B1 magnesia, Pt-for-Mg substitution, charge -2, atom: Pt with 4 O at 2.03 to 2.56 Å and 5 Mg at 2.34 to 2.60 Å, part of the defect by r2SCAN ΔSCF (remark: such values missed their lab check, which had only other elements) => Pt 4f core-level binding energy shift relative to substitutional Pt on the Mg site in charge state +2 -7.41 eV, initial-state term of ΔE_B(Pt 4f) (reference: Pt on the Mg site, defect charge +2) -7.88 eV, final-state screening term in ΔE_B(Pt 4f) relative to Pt_Mg(q = +2) 0.47 eV
unsupported 6-cation-layer ZrO2 (001) slab cleaved from the tetragonal P42/nmc phase, indices referred to a 3.6 × 3.6 × 5.2 Å cell, 2 O adsorbed as peroxide per 26 Å² surface cell on each side by r2SCAN+rVV10 (remark: not checked against measurements; the bare film is only metastable) => peroxide formation energy per added O, referenced to the clean slab and O2 (negative = exothermic) 0.295 eV, ionization energy shift with respect to the bare film (referenced to the bulk band edge, average of both faces) 0.22 eV
B3-type ZnS with Ca at 25% cation-site occupancy, no applied stress, one SQS realization with cell contents Zn36Ca12S48 by LDA (remark: not checked against measurements) => lattice constant a 5.461 angstrom
CrSi2 (chromium disilicide) in P6222, C40 phase by r2SCAN => a 4.366 angstrom, c 6.313 angstrom; vs observed: a = 4.42, c = 6.35 Å (C40)
ZrN (zirconium mononitride) in Fm-3m, interstitial O atom, lowest-energy site, O coordinated by 4 Zr and 4 N, O from H2O with H2 as by-product by PBEsol on rescaled r2SCAN geometries (remark: not checked against measurements) => E_sol (no ZPE) 2.27 eV, solution energy including r2SCAN zero-point energy 2.09 eV
the gas-phase dissociation Ru(CO)2(tBu-dad) → Ru(CO)(tBu-dad) + CO, tBu-dad: 1,4-di-tert-butyl-1,4-diazabutadiene by B2GP-PLYP-D3(BJ)//ωB97X-D3(BJ) (remark: not checked against measurements; a ground state's spin is unsure) => bond dissociation energy (BDE) at 0 K 1.65 eV
o-hafnia in Pca21, C-for-O substitution, O site with Hf coordination number 4 and average bond distance 2.18 Å, supercell moment 1 μB for charge -1, 0 μB for charge -2 by HISS (remark: such barriers missed their lab check, and real ones can be far lower) => classical barrier for electron capture at charge state -1 (configuration-coordinate diagram) 0.90 eV, Marcus electron-capture barrier, q = -1 0.89 eV, Marcus hole-capture barrier, q = -2 1.56 eV
F at the Σ17 (530)[001] symmetrical tilt grain boundary in body-centred cubic W, one impurity atom per 0.88 nm² by r2SCAN (remark: only its sign was checked against measurements; a lower, rearranged form isn't counted) => change in Griffith work of interfacial separation per solute atom (Rice-Wang, negative if embrittling), solute at the energetically preferred site on either fracture surface -4.00 eV, change in work of separation per unit area (solute at its most stable site on either fracture surface) -0.73 J/m2
the third transition state in the aqueous cleavage of the Si-N bond of Si(NHSiH3)(NH2)2-NH2 (a cluster model of silicon nitride) by water (helped by NH3), 3 further explicit waters, etchant at 1 mol/L, associative path; at this point: Si-N breaks by B3LYP-D4/C-PCM => silicon–nitrogen separation along the bond to the leaving group 2.577 angstrom, magnitude of the imaginary vibrational frequency 114 cm-1
amorphous indium zinc oxide with an atomic In:Zn ratio of 1:5, H atom (of a hydroxyl; nearest O at 0.999 and 1.71 Å; its O has Zn at 2.01 Å (which has 4 O), Zn at 2.06 Å (4 O), In at 2.17 Å (5 O)) at an O vacancy holding two H (charge +2; as one H on metal and a hydroxyl; the missing O was bonded to 4 Zn; nearest metals Zn at 1.9 Å, Zn at 2.0 Å, Zn at 2.2 Å, Zn at 2.4 Å and Zn at 2.7 Å) by r2SCAN (remark: such values missed their lab check, which had only other elements; a learned potential made the glass) => nuclear quadrupole coupling constant C_Q of ²H 0.196 MHz, EFG asymmetry parameter η 0.04
the reaction Mo(CH2CHCHCH2)3* + O* → Mo(CH2CHCHCH2)2* + CH2CHCH(CH2)O* on Mo(110) by optB88-vdW//rev-vdW-DF2 (remark: this method puts whole depositions too far uphill) => reaction energy with each species adsorbed separately 1.33 eV
amorphous Ga2O3, Ga atom (bonded to 5 O; 2.99 Å from the defect) at an O vacancy with one H 2.9 Å away (charge -1; as H on metal; the missing O was bonded to 3 Ga; the metals nearest to the vacant site are Ga at 1.3 Å, Ga at 1.6 Å, Ga at 2.6 Å, Ga at 3.5 Å and Ga at 3.5 Å) by HSE06 on r2SCAN geometries (remark: such values missed their lab check; a learned potential made the glass; metals trap two of the electrons) => C_Q (e²qQ/h) of ⁷¹Ga 36.9 MHz
β-Si3N4(0001) with 6.0 NH2 and 6.0 NH per nm², etch step (*N)2(*NH)Si(CH3) + HCl(g) → (*N)2(*NH)SiCl + CH4(g) (HCl replacing CH3), 1.50 nm² cell by transition-state theory on rev-vdW-DF2//r2SCAN+rVV10 (remark: r2SCAN+rVV10 missed its lab check on barriers; a higher saddle may lie on the way; the saddle may be that of another motion) => log base 10 of the number of barrier crossings per second per open site from the gas at 250 °C and 1 Torr -6.3, log base 10 of the number of barrier crossings per second per open site from the gas at 600 °C and 1 Torr -2.2
alpha-quartz GeO2 in P3121, Al on Ge's site next to Al on Ge's site, charge -1, spin 1/2, about C1 symmetry by HSE06 => total spin population on the Al atoms -0.01 electrons, total spin population on the Ge atoms 0.00 electrons, total spin population on the O atoms 1.01 electrons
reaction Ru(Me-amd)2(CO)2* → Ru(Me-amd)(CO)2* + Me-amd* on Ru(10-15) precovered with 5.9 O per nm², 1.69 nm² cell, Me-amd: N,N'-dimethylacetamidinate by r2SCAN+rVV10//rev-vdW-DF2 (remark: the same calculation in rev-vdW-DF2 missed its lab check on clean surfaces' barriers; the layer rearranges into a higher form than its reference, and a lower one may exist; the search may have missed a lower arrangement of the layer; it binds differently on the clean surface) => transition-state destabilisation relative to the clean surface, both energies referenced to the gas (positive = less stable) 1.66 eV
wurtzite AlN with Mg on 16.7% of the cation sites and Si on 16.7% of the cation sites, (0001) film at +3% biaxial strain, one quasi-random Al32Mg8Si8N48 cell, lowest unconstrained path found for polarization reversal in 48 formula units by r2SCAN+rVV10 => V/N_cation at the transition state 21.87 Å^3, c/a (TS) 1.527, theoretical band gap E_g (at the transition state) 3.16 eV